compound	symmetry	system	theory	result	experiment
Na3S4Sb	I-42m	-	r2SCAN+rVV10	rigidity modulus 5 GPa; Young's modulus 15 GPa	-
barium aluminum silicide (BaAl2Si2)	P4/nmm	-	DFT-r2SCAN	net magnetic moment μ 0.00 Bohr magnetons per atom	-
Li-Ti-Ni-Al compound Li7Ti10Ni10Al11	P-4m2	-	DFT-r2SCAN	mass per unit volume 4.63 g/cm³; ΔE vs. competing phases 27 meV per atom; crystal binding energy relative to isolated atoms 4.27 eV per atom; total density of states (TDOS) at EF 0.03 per eV per atom	-
Br4MnOTc	P2/m	-	r2SCAN+U+rVV10	formation enthalpy -1.05 eV per atom	-
lead titanium oxide (PbTiO3)	Fd-3m	-	r2SCAN+rVV10	formation enthalpy -2.39 eV per atom	PbTiO3 (P4mm): formation enthalpy -1195 kJ/mol (298 K)
Zr-Nb-Ir-Sn compound ZrNbIr2Sn2	R3m	(0001)-oriented surface	DFT-r2SCAN	surface formation energy 1.61 J/m^2	-
manganese iron osmium germanide (Mn6FeOsGe)	Pmn21	-	DFT-r2SCAN	mass per unit volume 8.81 g/cm³; crystal binding energy relative to isolated atoms 4.07 eV per atom; total density of states (TDOS) at EF 0.51 per eV per atom	-
molybdenum chloride (MoCl3)	Pmmn	-	DFT-PBE	formation enthalpy -0.95 eV per atom	MoCl3 (phase not stated): formation enthalpy -403.3 kJ/mol, or -1.045 eV/atom
nickel cobalt chloride (Ni2CoCl6)	P-31m	-	r2SCAN+U	mean atomic volume 21.5 Å³/atom	-
potassium copper antimonide (K3Cu3Sb2)	R-3m	temperature: 300, doping: 20	DFT-r2SCAN	electron m*_cond at n = 10²⁰ cm⁻³ and 300 K 0.44 m0; Fermi surface complexity factor at 300 K for an electron concentration of 10²⁰ cm⁻³ 4.9; maximum n-type power factor along the best axis at 300 K (τ = 10 fs) 18.5 μW/(cm K²); p-type conductivity mass at 300 K and a doping level of 10²⁰ cm⁻³ 1.12 m0; Fermi surface complexity factor at 300 K for a hole concentration of 10²⁰ cm⁻³ 7.3; p-type PF_max (best axis, 300 K, τ = 10 fs) 46.6 μW/(cm K²)	-
H2MgO4Si	Pm	-	r2SCAN0	mean atomic volume 7.1 Å³/atom	-
cesium vanadium telluride (Cs3VTe4)	I-43m	-	DFT-HSE06	computed lowest direct bandgap 1.70 eV	-
NaCaBN2	Cmcm	-	DFT-r2SCAN	formation enthalpy -1.09 eV per atom	-
sodium gallium fluoride (NaGa2F7)	I4/mmm	-	DFT-r2SCAN	mean atomic volume 10.7 Å³/atom	-
manganese gallium hydride (Mn3GaH)	P4mm	element: H	DFT-r2SCAN	computed Eg (H fully extracted) 0.00 eV	-
As2GdSbTh2	P63/mmc	-	r2SCAN+rVV10	maximum atomic magnetic moment μ_max 7.06 μB; μ0M 0.00 T; absolute spin polarisation at the Fermi level 0.0 %; min(E_non-FM) − EFM -5 meV per magnetic atom	-